First-principles data

## hcp cobalt, Ge-vacancy complex, most stable configuration on the diffusion path
RPBE results
remark: a rival form or path lies close; this method missed its lab check
lowest principal elastic dipole moment (positive sign: defect expands the lattice): -1.0 eV
intermediate principal elastic dipole component (sign convention: positive = expansive): -0.4 eV
P1 (elastic dipole principal values ordered P1 ≥ P2 ≥ P3, positive for dilatation of the crystal): -0.2 eV

## initially clean amorphous InGaZnO4 with 15.5 adsorbed H atoms per nm², removal of one surface atom as H2O(g), simulation cell with a 1.16 nm² cross-section parallel to the surface
r2SCAN+rVV10 results
remark: not checked against measurements; a rebuilt layer, which a real surface needn't reach; an upper bound; electrons probably enter the slab's conduction band, so it's sensitive to the cell and method; one patch of a glass that a learned potential made
E_removal (easiest site found, any ligands from the surface): 1.26 eV

## gas-phase dissociative ionization e⁻ + ZnMe(CF3) → Zn(CF3)⁺ + CH3 + 2 e⁻
B2GP-PLYP-D3(BJ)//ωB97X-D3(BJ) results
remark: not checked against measurements
thermodynamic energy threshold E_thr at 0 K: 11.32 eV

## C-type dysprosium oxide, interstitial Zn
r2SCAN results
shortest Zn–O separation, defect charge 0: 1.95 Å
shortest Zn–O separation, defect charge -1: 2.05 Å
shortest Zn–O separation, defect charge -2: 2.07 Å

## gas-phase reaction SiF3(NiPr2) → SiHF3 + iPrN=CMe2
ωB97M(2)//PBE0-D3(BJ) results
remark: not checked against measurements
reaction enthalpy change, ΔH_rxn (298 K): 141.6 kJ mol⁻¹

## MoOCl2 adsorbed on Mo(321)
rev-vdW-DF2 results
remark: some starts fell apart, so it may be short-lived
change in zero-point energy upon adsorption: 0.03 eV
sum of net atomic Bader charges over the adsorbate: -1.69 e
work function change upon adsorption at one adsorbate per 1.11 nm²: 0.14 eV
highest harmonic vibrational frequency of the adsorbate: 469 cm^-1

## amorphous InGaZnO_x (In/Ga/Zn molar ratio 2/2/1), no defects, quench #7
r2SCAN ΔSCF results
remark: such values missed their lab check; a learned potential made the glass
shift of the mean ΔBE (O 1s − In 3d) from its value in crystalline In2O3: 0.05 eV
offset of the mean oxygen 1s minus gallium 2p binding-energy difference from the crystalline beta-Ga2O3 value: -0.33 eV
shift of the mean ΔBE (O 1s − Zn 2p) from its value in crystalline ZnO: -0.30 eV

## bare Ru(0001) slab, reaction MoO2Cl2 → MoOCl2* + O* at a full inhibitor layer of acetic acid (bound by AcOH → C2H3O2* + ½ H2; 7.6 per nm²), less one molecule per cell,, cell footprint 1.57 nm²
r2SCAN+rVV10 results
remark: not checked against measurements; an unconfirmed saddle
apparent barrier (transition state vs. separated reactants): -0.40 eV
inhibitor-induced shift in transition-state energy (inhibited minus uninhibited surface, each at its best site): 2.67 eV

## yttrium and tantalum co-doped ZrO2, antipolar orthorhombic phase (Pbca), at 3.12% and 3.12% of cation sites, respectively, zero pressure, one Zr30YTaO64 SQS
r2SCAN+rVV10 results
volume per cation: 33.70 Å^3

## the reaction Al(CH3)F2* → AlF2* + CH3* on Rh(211)
harmonic transition-state theory on r2SCAN+rVV10//rev-vdW-DF2 results
remark: the same calculation in rev-vdW-DF2 missed its lab check on barriers; the slab's lower magnetic state isn't used
log10 of the forward rate constant in s⁻¹ at 200 °C: 12.4
log10 of the forward rate constant in s⁻¹ at 300 °C: 12.4
log10 of the forward rate constant in s⁻¹ at 400 °C: 12.4
log10 of the reverse rate coefficient in s⁻¹ per surface site at 300 °C, for unit coverages of the reacting species: 6.8
log10 of the reactive sticking coefficient at 300 °C: 0.0

## 4H-silicon carbide, O on the C site complexed with interstitial O, 4H polytype, charge +1, spin 1/2, on the hexagonal site of C, about Cs symmetry, nucleus: O with 3 Si at 1.75 to 1.80 Å, part of the defect, 2.75 Å from the atom with the most spin
DD-PBE0 on HSE06 geometries results
remark: this charge is never the stable one
isotropic hyperfine parameter a for ¹⁷O: -114 MHz
anisotropic ¹⁷O hyperfine coupling constant b (A∥ = a + 2b): -6.53 MHz
oxygen-17 quadrupole coupling constant (QCC): 6.83 MHz
local spin population from Voronoi analysis: 0.085 electrons

## the gas-phase dissociation GeCp(OH) → Ge(OH) + Cp
ωB97M-V//ωB97X-D3(BJ) results
remark: not checked against measurements
bond dissociation energy (BDE) at 0 K: 2.77 eV

## amorphous InGaZnO_x (In/Ga/Zn molar ratio 2/1/2), In atom (bonded to 6 O at 2.09 to 2.28 Å), no defects, quench #3
LAK on r2SCAN geometries results
remark: such values missed their lab check, which had only other elements; a learned potential made the glass
quadrupole coupling constant C_Q of ¹¹⁵In: -100 MHz

## non-crystalline Ga-Zn oxide of metal composition Ga:Zn = 5:1, H atom (no metal; nearest O at 2.75 and 2.83 Å; H at 0.746 Å) at an O vacancy holding two H (charge +1; as H2; the missing O was bonded to 3 Ga; nearest metals Ga at 1.7 Å, Ga at 2.6 Å, Ga at 2.8 Å, Ga at 2.9 Å and Ga at 3.4 Å)
HSE06 on r2SCAN geometries results
remark: not checked against measurements; a learned potential made the glass; this form is never the stable one in HSE06
Fermi contact term of the ¹H hyperfine interaction: 2.6 MHz
principal hyperfine parameter Aii of ¹H (smallest in magnitude): -0.4 MHz
second-strongest principal hyperfine coupling to the hydrogen-1 nucleus: 0.7 MHz
A_max(¹H) (hyperfine principal value of largest magnitude): 7.4 MHz

## second transition state in the aqueous cleavage of the B-F bond of [B(OH)3-F]⁻ by OH⁻, 3 further explicit waters, etchant at 1 mol/L, dissociative path; at this point: B-O forms and H transfer
B3LYP-D4/C-PCM results
remark: continuum solvation is poor at so high a charge
length of the B–F bond to the leaving group: 3.516 Å
imaginary frequency (absolute value): 271 cm^-1
incipient B–O bond length: 1.947 Å
angle between the incoming and leaving groups at the reaction center: 97 degrees

## amorphous Si3N4 with 4.3 NH2 and 4.3 NH per nm², reaction MoO2Br2 → MoO2Br2* (in which the surface's Si-N bond parts) at a full inhibitor layer of acetic acid (bound by AcOH + NH2* → C2H3O2* + NH3; 4.3 per nm²), less one molecule per cell,, 1.16 nm² cell, gas at 10 Pa
transition-state theory on r2SCAN+rVV10 results
remark: not checked against measurements; its edge-sharing tetrahedra may be unusually reactive; one patch of a glass that a learned potential made; the product can fall back, so it assumes a further step that takes 1 s; the slab has a lower form; with estimated vibrations
log10(r_net / s⁻¹) per site at 250 °C, competing reactions neglected: -1.3
log10(r_net / s⁻¹) per site at 400 °C, competing reactions neglected: -3.9
log10(r_net / s⁻¹) per site at 550 °C, competing reactions neglected: -5.6

## the gas-phase reaction Pt(PMe3)4 → Pt(PMe3)3 + PMe3
PBE0-D3(BJ) results
Pt-L bond length in the reactant (L = leaving ligand, bound through P): 2.271 Å
summed Wiberg-Mayer bond order to the departing ligand: 0.49
inverse compliance constant of the breaking bond: 176 N/m
Σq_Bader over the atoms of the leaving ligand, reactant state: 0.16 e
non-ZPE-corrected dissociation energy to fragments in their unrelaxed geometries: 191 kJ mol⁻¹

## the Σ33 (554)[1-10] symmetric tilt grain boundary in bcc Ta
LAK + Landauer transport results
remark: the same calculation in r2SCAN missed its lab check
RA product: 0.709 fΩ m²
mean electron reflectance: 53.7 %
Landauer conductance divided by cross-sectional area: 0.7568 ×10¹⁵ S/m²

## wurtzite ZnO (P63mc), Br on O's site, charge +1, atom: O with 4 Zn at 1.93 to 1.98 Å, 3.3 Å from the defect
HSE06 ΔSCF on r2SCAN geometries results
remark: such values missed their lab check
EB(O 1s) − EB(O 1s, perfect crystal): 0.49 eV

## InMe3 adsorbed on Si(111), with one Cl on each top Si atom, coverage 0.87 per nm², intact
r2SCAN+rVV10 results
remark: at best metastable, as a reacted form is lower in r2SCAN+rVV10
shortest nonbonded In···Cl distance between adsorbate In and surface Cl: 3.61 Å

## thermal ALD growth of RuSi by successive exposure of Ru/Si-terminated CsCl-type RuSi(110) to RuF5, SiHCl3 and finally H2, doses: 10 Pa for 2 s then 100 Pa for 10 s then 100 Pa for 10 s, with 5 s purges
a mean-field microkinetic model on optB88-vdW//rev-vdW-DF2 (worse than guessing on published processes) results
remark: this model missed its lab check; some by-products' volatility is assumed; saturation is unsure, as dense layers rebuild the surface; self-limited growth, off the film's composition; the outcome rests on a by-product's vapour pressure, which is very unsure
net Ru deposition per ALD cycle at 200 °C: 4.2 atoms/nm²
net Si deposition per ALD cycle at 200 °C: 0.80 atoms/nm²

## surface reaction CHOH_ads → COH_ads + H_ads on TiN(100), N/Ti termination
r2SCAN+rVV10//rev-vdW-DF2 results
remark: the same calculation in rev-vdW-DF2 missed its lab check
forward activation barrier from the adsorbed reactant: 1.29 eV

## tetragonal As1 Ga1 Pd5 (P4/mmm), at the r2SCAN equilibrium geometry
PBEsol + Boltzmann transport with a constant mean free path results
remark: the same calculation in r2SCAN missed its lab check
effective carrier density derived from the magnitude of the averaged Hall coefficient at 295 K: 39.7 ×10²² cm⁻³
μH/λ at 295 K (mean free path λ in nm): 0.0401 cm²/Vs

## Al-substituted rutile TiO2 with interstitial hydrogen (8-f.u. supercell, 1 Al_Ti, 1 H_i), film orientation: (101), in-plane lattice: clamped to IrO2, space group: P1, configuration: lowest in energy found
PBEsol results
remark: not checked against measurements; for one orientation of the dopants
strain energy relative to the unstrained cell: 8.9 meV per formula unit
mean biaxial stress (negative if compressive): -2.7 GPa
in-plane misfit strain from the basal lattice constant (tensile positive): -2.49 %
in-plane strain imposed via lattice parameter c (positive = tensile): 7.48 %

## bare W(110), reaction Mo(CO)6 → Mo(CO)5* + CO* at a full inhibitor layer of (dimethylamino)trimethylsilane (bound by SiMe3(NMe2) → SiC5H14N* + ½ H2; 2.0 per nm²), less one molecule per cell,, 1.48 nm² cell, gas at 10 Pa
transition-state theory on r2SCAN+rVV10 results
remark: not checked against measurements; an upper limit; other bonds change too; with estimated vibrations
log10(r_net / s⁻¹) per site at 150 °C, competing reactions neglected: 4.2
log10(r_net / s⁻¹) per site at 250 °C, competing reactions neglected: 4.2
log10(r_net / s⁻¹) per site at 350 °C, competing reactions neglected: 4.1

## cleavage of the Al–O bond by HF in water for the Al(OH)F(H2O)-OAl(OH)2(H2O) cluster model of Al2O3, 1 M etchant, 3 more waters treated explicitly, bond from the metal to the incoming group forms first
ωB97M-V/C-PCM//B3LYP-D4 results
remark: this method missed its lab check; the metal has fewer neighbors than in many solids, so may react far more easily than its film; the metal may hold too few waters; ωB97M-V's barriers on metals are below measured ones; forms with a further bridge, which can be much lower, were left out
activation free energy at 25 °C (largest rise from the reactants or any earlier minimum): 57.7 kJ mol⁻¹
log10 of the Eyring rate constant per bond (s⁻¹) at 25 °C and 1 M etchant: 2.7

## monoclinic P21/c ZrO2 doped with 6.25% Ti on the cation sites, coherent with the (001) plane of the polar phase at -2% biaxial strain, in its own most stable orientation, one SQS supercell (Zr30Ti2O64)
r2SCAN+rVV10 results
⟨Z*⟩ of Ti: 5.24 e
⟨Z*⟩ of Zr: 5.34 e
⟨Z*⟩ of O: -2.67 e

## amorphous InGaZnO_x (In/Ga/Zn molar ratio 5/1/6), O atom (of those within 4 Å) whose 1s level changes most at an O vacancy holding one H (charge -1; with two electrons trapped on metals)
HSE06 on r2SCAN geometries results
remark: such values missed their lab check; a learned potential made the glass; most sites may ionize in a larger cell; some sites aren't minima in HSE06; some sites include a lasting rearrangement of the glass; most sites are probably less stable than at charge +1
absolute value of C_Q(¹⁷O), averaged over 12 sites: 3.47 MHz
unsigned ¹⁷O QCC (C_Q), min. over 12 sites: 1.63 MHz
highest absolute value of C_Q(¹⁷O) across 12 sites: 5.41 MHz
spread (1 s.d.) in the absolute value of the nuclear quadrupole coupling constant C_Q of ¹⁷O among 12 sites: 1.19 MHz

## Rh2Si (Pnma), off-center O on Rh's site, the 4c Rh site whose nearest neighbor is Si at 2.39 Å
LAK + defect scattering theory results
remark: not checked against measurements
orientationally averaged specific residual resistivity (dilute limit): 47.8 μΩ cm per at.%

## Zr–Ru pair (neutral atoms, isolated), lowest state found, a positive value means Ru is the positive end of the dipole
scalar-relativistic r2SCAN results
net electric dipole at a pair distance of 1.3 Å: -1.58 D
net electric dipole at a pair distance of 1.4 Å: -1.36 D
net electric dipole at a pair distance of 1.5 Å: -1.32 D
net electric dipole at a pair distance of 1.6 Å: -1.34 D
net electric dipole at a pair distance of 1.8 Å: -1.26 D
net electric dipole at a pair distance of 2 Å: -1.37 D

## an isolated pair of neutral Si and Lu atoms, lowest electronic state found, spin-unrestricted
scalar-relativistic ωB97M-V results
remark: unlike r2SCAN's
number of spin-up minus spin-down electrons with the atoms 0.6 Å apart: 1

## InAs (F-43m) with Te on 3.7% of the As sites (6.6×10²⁰ cm⁻³), periodic array of neutral dopants, at the undoped r2SCAN+rVV10 lattice, no spin-orbit coupling
LAK on r2SCAN geometries results
remark: not checked against measurements; the sampled k-points may miss some valleys
Fermi level relative to the conduction band minimum: 1.190 eV